Compound & Space group & System & Theory & Result \\
\hline
Hf2CoSi2 & C2/m & - & PET-OMat-S (machine-learned potential) & ΔH$_{f}$ -0.85 eV per atom \\
RaMnTeO6 & P312 & neutral O vacancy, 27-atom cell & HSE06 & calculated max. energy gap near E$_{F}$ 1.489 eV; calculated HOMO-LUMO energy gap ΔE$_{HL}$ 1.489 eV; total spin magnetic moment of the cell 9 μB; largest single-site spin moment (m$_{max}$) 3.051 μB \\
In2 Pd1 Sn4 Sr2 (101) surface & I4/mmm & 11.4-Å-thick slab & HSE06 & N(E) within ~0.2 eV of E$_{F}$ 0.410 states/eV per atom \\
N5 Nb1 Ta3 & Cm & - & PBEsol & N(E) within ~0.4 eV of E$_{F}$ 0.203 states/eV per atom; ΔH$_{mix}$ relative to Ta$_{4}$N$_{5}$ (I4/m) and Nb$_{4}$N$_{5}$ (I4/m) -6.881 meV atom⁻¹ \\